- Co (space group P6_3/mmc), cleavage fracture on a (0001) plane decorated with Y_Co substitutional defects, Y areal density 4.78 nm⁻², i.e. 1 per 4 in-plane primitive cells, uncharged cell, interlayer spacing 1.98 Å at the cut: RPBE on rescaled PBEsol geometries (remark: not checked against measurements) W_sep(with Y) − W_sep(pure) per Y atom for rigid cleavage -0.82 eV, peak tensile stress in unrelaxed cleavage, approximated by the stress at PBEsol's peak-stress opening 23.1 GPa, relative change in cohesive strength vs. the pure crystal (estimated at the separation where the PBEsol traction peaks) -20.3 %